Simulation summary

Formula, Space group, Case, expt., Theory, Result
In2TeSe, P-3m1, "neutral Xe interstitial, 32-atom cell", -, PBE0, calculated widest gap near the Fermi level 1.105 eV; calculated gap between filled and empty levels 1.105 eV
Cu2CdSiS2Se2, Fmm2, "I substituting for Se, 1 in 8", -, MVS, calculated widest gap near the Fermi level 1.296 eV; calculated gap between filled and empty levels 0.000 eV
tetragonal barium molybdate, -, "Sb on the Mo site (SbMo), on 1 of 8 sublattice sites", "undoped BaMoO4 (scheelite, I41/a): optical gap = 4.3 eV (powder, solid-state synthesis at 900 C, crystallite size 154 nm, UV-Vis absorption)", hybrid DFT (HSE06), calculated widest gap near the Fermi level 4.735 eV; calculated gap between filled and empty levels 0.502 eV; net spin moment of the cell 1 μB; largest spin moment on one atom 0.205 μB
Ga6P5Sb, No. 8, "In on the Ga site (InGa) (site 1 of 4), on 1 of 18 sublattice sites", -, DD-r2SCANH, calculated widest gap near the Fermi level 1.185 eV; calculated gap between filled and empty levels 1.185 eV